Computed values

We ran r2SCAN meta-GGA on Rh$_5$NbZr$_2$ (Pbam, orthorhombic) and found that its real permittivity ε′ at 633 nm is 7.3 and its imaginary part of the dielectric function at 633 nm is 25.
When SnPtCoSc (F$\bar{4}$3m, cubic) is calculated with HSE06 hybrid DFT, the calculated band-gap energy is 0.00 eV.
When Co$_3$Hf$_2$Y (P4/mmm, tetragonal) is calculated with r2SCAN meta-GGA, the single-crystal elastic constant C11 is 236 GPa, the single-crystal elastic constant C12 is 74.9 GPa, the single-crystal elastic constant C13 is 64.7 GPa, the single-crystal elastic constant C33 is 248 GPa, the single-crystal elastic constant C44 is 64.1 GPa and the single-crystal elastic constant C66 is 72.8 GPa.
We ran r2SCAN meta-GGA on BaRhSi3 (I4mm) and found that its partial DOS of Ba 5d states at E$_F$ per eV and Ba atom is 0.25, its partial DOS of Rh 4d states at E$_F$ per eV and Rh atom is 0.39 and its partial DOS of Si 3p states at E$_F$ per eV and Si atom is 0.27.
We ran r2SCAN meta-GGA on L12 Co$_3$W and found that its mean W Bader volume is 13.2 Å³ and its mean Co Bader volume is 10.7 Å³.
We ran r²SCAN+rVV10 on C$_{20}$H$_{14}$F$_2$N$_2$ (P2$_1$/c, monoclinic) and found that its formation energy from the elements is -0.07 eV per atom.
We ran r2SCAN meta-GGA on FeMg$_2$Sc$_6$ (Amm2, orthorhombic) and found that its Mg-site V$_{zz}$ is 1.38 ×10²¹ V/m², its EFG asymmetry parameter η at the Mg site is 0.45, its Mg quadrupolar coupling constant C$_Q$ (absolute value) is 6.64 MHz, its frequency of the uppermost Mg NQR line is 1.92 MHz, its Fe-site V$_{zz}$ is -2.04 ×10²¹ V/m² and its EFG asymmetry parameter η at the Fe site is 0.14.
When L10 CdPt is calculated with r2SCAN meta-GGA, the formation energy from the elements is -0.40 eV per atom.
We ran r²SCAN+U on NiIr2O6 (P42/mnm) and found that its absolute local spin moment on Ni including SOC is 1.61 μ_B and its total spin moment (SOC included) is 1.89 μB per formula unit.
We ran HSE06 hybrid DFT on C18H48Ge4Si (R3) and found that its calculated band-gap energy is 5.67 eV.
We ran r²SCAN+rVV10 on BaSb$_2$S$_4$ (Cc, monoclinic) and found that its bulk modulus is 20.1 GPa.
We ran r2SCAN meta-GGA on MoPbRbO$_5$ (C2/c, monoclinic) and found that its formation energy from the elements is -1.84 eV per atom.
We ran GW (G₀W₀@r²SCAN) on Ge$_3$F$_8$ (P2$_1$/c, monoclinic) and found that its calculated minimum direct band gap is 7.83 eV, its QP renormalization factor Z$_{VBM}$ is 0.82, its QP weight at the CBM is 0.84, its calculated band gap with SOC is 7.81 eV and its calculated lowest direct bandgap including spin-orbit interaction is 7.83 eV.
We ran r2SCAN meta-GGA on In$_2$Ni$_3$Ti$_2$ (R$\bar{3}$m, rhombohedral) and found that its volume dependence of the magnetic moment, ∂ln m/∂ln V is 1.33 and its bulk modulus is 123 GPa.
When Ag$_2$NiCa$_8$ (C2/m, monoclinic) is calculated with r2SCAN meta-GGA, the visible light transmittance of a 10 nm film is 52 %, the hyperbolic window width is 0.00 eV and the ⟨ε$_2$^inter⟩ (800–2500 nm) is 31.
We ran r²SCAN+rVV10 on AgRbCsP (Ama2, orthorhombic) and found that its E(VB) − E(VB−1) is 0.42 eV.
When Pd$_4$BaP$_2$ (P4$_2$/mnm, tetragonal) is calculated with r2SCAN meta-GGA, the reflectivity (450 nm) is 40 %, the reflectivity (550 nm) is 44 %, the reflectivity (633 nm) is 46 % and the reflectivity (650 nm) is 47 %.
We ran r2SCAN meta-GGA on Ti4Mn3Cu (Pmmm) and found that its bare conduction-electron plasma energy E$_p$ is 4.44 eV, its smallest principal Drude plasma energy ħω_p is 3.82 eV, its lowest plasmon excitation energy is 15.32 eV, its plasmonic figure of merit −ε′/ε″ at 633 nm is 0.01, its fraction of incident sunlight absorbed by an opaque specimen is 42 % and its visible light transmittance of a 10 nm film is 33 %.
When Zr2Zn2Ga (Cmmm) is calculated with r2SCAN meta-GGA, the interband contribution to ε$_2$ at 3 eV is 16 and the interband contribution to ε$_2$ at 5 eV is 10.
We ran r2SCAN meta-GGA on Sc$_6$C$_2$OS$_3$ (C2/m, monoclinic) and found that its bare conduction-electron plasma energy E$_p$ is 4.00 eV, its smallest principal Drude plasma energy ħω_p is 3.52 eV, its lowest plasmon excitation energy is 12.17 eV, its fraction of incident sunlight absorbed by an opaque specimen is 62 %, its visible light transmittance of a 10 nm film is 59 % and its hyperbolic window width is 0.12 eV.
We ran r2SCAN meta-GGA on ZnSc$_3$ (Immm, orthorhombic) and found that its plasma frequency is 2.79 eV, its √⟨v_F²⟩ is 2.96 ×10⁵ m/s, its product of electrical resistivity ρ and carrier mean free path λ is 20.2 ×10⁻¹⁶ Ω m², its ħω_p,min is 2.22 eV, its Drude plasma energy (maximum over directions) is 3.48 eV and its best-axis ρλ is 14.4 ×10⁻¹⁶ Ω m².
When Ag$_4$CaGe$_2$ (Cmmm, orthorhombic) is calculated with r2SCAN meta-GGA, the interband contribution to ε$_2$ at 3 eV is 7.4 and the interband contribution to ε$_2$ at 5 eV is 5.4.
We ran r2SCAN meta-GGA on NbAuAl (P63/mmc) and found that its formation energy from the elements is -0.32 eV per atom.
We ran r²SCAN+rVV10 on N$_2$H$_8$PuCl$_6$ (Fm$\bar{3}$m, cubic) and found that its electron DOS effective mass is 10 m0, its N$_C$ (300 K) is 8.3e+20 cm⁻³, its E(next same-spin CB) − E(lowest CB) is 0.00 eV, its valence-band density-of-states effective mass is 27 m0, its effective density of states in the valence band at 300 K is 3.5e+21 cm⁻³ and its valence-band separation E$_{v1}$ − E$_{v2}$ within the VBM spin channel is 0.14 eV.
When Mn$_2$CrAs$_4$ (C2/m, monoclinic) is calculated with r2SCAN meta-GGA, the As 4p orbital occupancy per atom is 3.7 and the arsenic 4p band centre (filled states only, Fermi level at zero) is -3.00 eV.
We ran HSE06 hybrid DFT on Fr3(B12H12)At (R-3m) and found that its calculated band-gap energy is 4.75 eV.
When RhPtO$_4$ (P2/m, monoclinic) is calculated with r2SCAN meta-GGA, the absorption cross section per unit volume of a small sphere in water from 400 to 700 nm is 9.3 μm²/μm³ and the absorption cross section per unit volume of a small sphere in water from 700 to 1350 nm is 7.1 μm²/μm³.
When Nb$_2$BS MAX phase is calculated with r2SCAN meta-GGA, the absorption cross section per unit volume of a small sphere in water from 400 to 700 nm is 16 μm²/μm³ and the absorption cross section per unit volume of a small sphere in water from 700 to 1350 nm is 6.5 μm²/μm³.
We ran r²SCAN+rVV10 on Sn-119 Moessbauer spectrometry of SnK$_4$SiSe$_6$ (P1, triclinic) and found that its isomeric shift of Sn referred to CaSnO$_3$ or SnO$_2$ is 1.49 mm/s, its ΔE$_Q$(Sn) is 1.11 mm/s, its Sn-site V$_{zz}$ is -11.9 ×10²¹ V/m² and its EFG asymmetry parameter η at the Sn site is 0.89.
We ran HSE06 hybrid DFT on Ni$_2$BiYO$_6$ (R3, rhombohedral) and found that its largest absolute integrated magnetization in any Ni atomic sphere is 1.69 μ_B.
We ran r2SCAN meta-GGA on Pt$_5$Rh$_2$Ni$_5$ (C2/m, monoclinic) and found that its total magnetic moment per atom is 0.71 μB/atom.
When Mg2CoH5 (I4mm) is calculated with r2SCAN meta-GGA, the energy above the convex hull is 12 meV atom⁻¹, the cohesive energy per atom is 2.77 eV per atom and the mass density is 2.92 g/cm^3. In the lab, Mg2CoH5 (P4/nmm) shows a density of 2.82 g/cm³.